Computed values

* Al$_{2}$Ca$_{3}$Si$_{2}$ in Immm: r2SCAN with the coupling to phonons electronic specific heat coefficient γ calculated with r2SCAN 4.91 mJ/(mol K²)
* SnSc$_{3}$N$_{2}$ in P6$_{3}$/mmc: r2SCAN with the coupling to phonons electronic specific heat coefficient γ calculated with r2SCAN 3.55 mJ/(mol K²)
* CaZrAs2 in R-3m: r2SCAN with the coupling to phonons electronic specific heat coefficient γ calculated with r2SCAN 1.31 mJ/(mol K²)
* RhLaSi in P2$_{1}$3: r2SCAN with the coupling to phonons electronic specific heat coefficient γ calculated with r2SCAN 2.73 mJ/(mol K²)
* Au$_{7}$Pd in Fm$\bar{3}$m: r2SCAN with the coupling to phonons electronic specific heat coefficient γ calculated with r2SCAN 5.90 mJ/(mol K²)
* Sn$_{5}$Pt$_{3}$Ca$_{2}$ in Cmc2$_{1}$: r2SCAN with the coupling to phonons electronic specific heat coefficient γ calculated with r2SCAN 7.69 mJ/(mol K²)
* Pr$_{4}$Pb$_{2}$I$_{3}$ in P$\bar{3}$m1: r2SCAN with the coupling to phonons electronic specific heat coefficient γ calculated with r2SCAN 9.74 mJ/(mol K²)
* TaTi$_{4}$N$_{4}$ in I4/m: r2SCAN with the coupling to phonons electronic specific heat coefficient γ calculated with r2SCAN 12.72 mJ/(mol K²)